NaH2I (P21/m) | r2SCAN+D3(BJ) | a: 4.424 angstrom | cell length b: 4.451 angstrom | lattice parameter c: 9.370 angstrom | conventional unit cell angle β: 91.54 deg
NbVSi (Pnma), (001) surface, 11.8 Å film | HSEsol | density of states within about 0.2 eV of the Fermi energy: 0.409 states/eV per atom
Ni2Co (Immm), (0 0 1) face, 11.0-Å-thick slab | HSE06 | calculated band gap: 0.0 eV
PdRbCsSe2 (Imm2), point defect V_Rb^{×}, relative to the pure elements, supercell of 35 atoms | HSE06 (remark: doubtful: it includes the strain energy of another functional's geometry) | ΔEf: 2.6 eV